Computed values

amorphous Ga-Zn-O with Ga:Zn = 5:1, O atom (neighbours Ga at 1.87 Å (which has 4 O), Ga at 1.89 Å (5 O), Ga at 2.07 Å (5 O); 4.46 Å from the defect) at an O vacancy holding one H (charge 0; as H on metal; the missing O was bonded to 3 Ga; nearest metals Ga at 1.5 Å, Ga at 2.9 Å, Ga at 3.1 Å, Ga at 3.2 Å and Ga at 3.3 Å) by HSE06 on r²SCAN geometries (remark: not checked against measurements; a learned potential made the glass; this form is never the stable one in HSE06) -> isotropic ¹⁷O hyperfine constant a<sub>iso</sub> -77.0 MHz, oxygen-17 principal hyperfine parameter A of smallest magnitude -63.0 MHz, ¹⁷O hyperfine principal value (intermediate in magnitude) -63.0 MHz, principal ¹⁷O HFCC (largest in magnitude) -104 MHz
amorphous InGaZnO<sub>4</sub> with a low mass density of 5.24 g cm⁻³, O atom (neighbours Zn at 1.95 Å (which has 4 O), Zn at 2.06 Å (4 O), In at 2.13 Å (5 O), In at 2.26 Å (4 O); 3.2 Å from the defect) at an O vacancy holding one H (charge 0; as H on metal; the missing O was bonded to 2 In and 1 Ga; nearest metals Ga at 2.0 Å, In at 2.3 Å, In at 2.9 Å, Ga at 3.0 Å and In at 3.5 Å) by HSE06 on r²SCAN geometries (remark: not checked against measurements; a learned potential made the glass; it may ionize in a larger cell; this form is never the stable one in HSE06) -> isotropic ¹⁷O hyperfine constant a<sub>iso</sub> -119 MHz, oxygen-17 principal hyperfine parameter A of smallest magnitude -109 MHz, ¹⁷O hyperfine principal value (intermediate in magnitude) -109 MHz, principal ¹⁷O HFCC (largest in magnitude) -139 MHz
amorphous In-Ga-O with In:Ga = 1:5, O atom (neighbours Ga at 1.89 Å (which has 4 O), Ga at 1.92 Å (5 O), Ga at 2.07 Å (4 O); 2.68 Å from the defect) at an O vacancy with one H 3.3 Å away (charge 0; as H on metal; the missing O was bonded to 3 Ga; the metals nearest to the vacant site are Ga at 1.4 Å, Ga at 1.8 Å, Ga at 2.2 Å, Ga at 3.2 Å and Ga at 3.6 Å) by r2SCAN (remark: not checked against measurements; a learned potential made the glass; this form is never the stable one in HSE06) -> isotropic ¹⁷O hyperfine constant a<sub>iso</sub> -79.0 MHz, oxygen-17 principal hyperfine parameter A of smallest magnitude -69.0 MHz, ¹⁷O hyperfine principal value (intermediate in magnitude) -69.0 MHz, principal ¹⁷O HFCC (largest in magnitude) -100 MHz
a-In–Ga–Zn–O with cation ratio In:Ga:Zn = 4:2:3, O atom (neighbours Zn at 1.90 Å (which has 4 O), Zn at 1.95 Å (4 O), In at 2.00 Å (4 O); 2.76 Å from the defect) at an O vacancy holding one H (charge 0; as H on metal; the missing O was bonded to 3 In; nearest metals In at 2.0 Å, In at 2.0 Å, In at 2.3 Å, Zn at 2.8 Å and Zn at 3.0 Å) by r2SCAN (remark: not checked against measurements; a learned potential made the glass; it may ionize in a larger cell; this form is never the stable one in HSE06) -> isotropic ¹⁷O hyperfine constant a<sub>iso</sub> -28.3 MHz, oxygen-17 principal hyperfine parameter A of smallest magnitude -14.6 MHz, ¹⁷O hyperfine principal value (intermediate in magnitude) -15.2 MHz, principal ¹⁷O HFCC (largest in magnitude) -55.2 MHz
non-crystalline Ga<sub>2</sub>O<sub>3</sub>, O atom (neighbours Ga at 1.84 Å (which has 4 O), Ga at 1.85 Å (4 O), Ga at 2.09 Å (4 O); 2.84 Å from the defect) at an O vacancy with one H 2.5 Å away (charge 0; as H on metal; the missing O was bonded to 3 Ga; the metals nearest to the vacant site are Ga at 1.8 Å, Ga at 1.8 Å, Ga at 2.5 Å, Ga at 3.1 Å and Ga at 3.4 Å) by HSE06 on r²SCAN geometries (remark: not checked against measurements; a learned potential made the glass; this form is never the stable one in HSE06) -> isotropic ¹⁷O hyperfine constant a<sub>iso</sub> -94.0 MHz, oxygen-17 principal hyperfine parameter A of smallest magnitude -83.0 MHz, ¹⁷O hyperfine principal value (intermediate in magnitude) -84.0 MHz, principal ¹⁷O HFCC (largest in magnitude) -115 MHz
amorphous In-Ga oxide (In:Ga = 1:2), O atom (neighbours Ga at 1.85 Å (which has 4 O), Ga at 1.89 Å (4 O), Ga at 1.99 Å (4 O); 2.43 Å from the defect) at an O vacancy holding one H (charge 0; as H on metal; the missing O was bonded to 3 Ga; nearest metals Ga at 1.6 Å, Ga at 1.9 Å, Ga at 2.3 Å, In at 3.3 Å and In at 3.7 Å) by LAK on r²SCAN geometries (remark: not checked against measurements; a learned potential made the glass; it may ionize in a larger cell; this form is never the stable one in HSE06) -> isotropic ¹⁷O hyperfine constant a<sub>iso</sub> -90.0 MHz, oxygen-17 principal hyperfine parameter A of smallest magnitude -83.0 MHz, ¹⁷O hyperfine principal value (intermediate in magnitude) -83.0 MHz, principal ¹⁷O HFCC (largest in magnitude) -104 MHz